Calculated properties

## zinc-blende SiGe (F-43m), +1% uniaxial strain along [110]
GFN1-xTB (tight binding) results
theoretical direct band gap: 1.804 eV

## CdSiF6 (R-3), -1% biaxial strain in the (10-10) plane
HSE06 results
theoretical direct band gap: 7.663 eV
elastic strain energy: 0.482 meV/atom
avg. in-plane stress (+ = tension): -0.588 GPa

## KRbAg2O4 (Amm2), at 2.5 GPa
TASK results
theoretical direct band gap: 1.890 eV

## strontium disulfide (SrS2) (Immm), on the lattice of BaS2
N12 results
theoretical direct band gap: 1.859 eV

## Cs2Li4AsSb (Pmm2)
r2SCAN+D4 results
theoretical direct band gap: 1.089 eV

## CuHg2AlSe4 (I-42m)
r2SCAN+rVV10+SOC results
remark: doubtful: the gap is so narrow that the bands may be crossed or inverted
theoretical direct band gap: 0.112 eV

## NaCa2TaO5 (Immm)
CAM-B3LYP results
theoretical direct band gap: 8.072 eV
Hill-averaged shear modulus G_H: 48.38 GPa
isotropic Young's modulus in the Voigt–Reuss–Hill (VRH) scheme: 128.2 GPa
ν (Hill average): 0.325
longitudinal wave velocity of the polycrystalline aggregate: 6.247 km/s
shear sound speed (polycrystalline): 3.182 km/s

## Mg2HgZn2S5 (R3m), on the lattice of Mg2HgZn2Se5
HSEsol results
theoretical direct band gap: 1.605 eV

## CsKAg2O4 (C2), -2% biaxial strain in the (001) plane
optB88-vdW results
theoretical direct band gap: 1.637 eV

## In2Ga2AlP5 (R3m)
GW (G0W0 from HSE06) results
theoretical direct band gap: 2.074 eV

## Cs2CaH2F2 (I4/mmm)
optB88-vdW results
theoretical direct band gap: 3.622 eV

## TiAuIn (F-43m), +3% biaxial strain in the (001) plane
HSE06 results
theoretical direct band gap: 0.851 eV

## Mg2LaBiO6 (R-3)
HISS results
theoretical direct band gap: 5.050 eV
harmonic mean of the directional hole effective masses: 1.294 m₀
Hill-averaged shear modulus G_H: 76.12 GPa
isotropic Young's modulus in the Voigt–Reuss–Hill (VRH) scheme: 194.7 GPa
c11: 259.3 GPa
c12: 103.1 GPa

## Mg2CdSe2Te (Cmc21), -3% uniaxial strain along [100], other dimensions held
DD-RSH-CAM+SOC results
theoretical direct band gap: 3.204 eV

## Fr2CuAgTiTe4 (C222)
HISS+SOC results
theoretical direct band gap: 2.361 eV

## ZnHfSiO5 (C2/c)
PBEsol results
theoretical direct band gap: 3.767 eV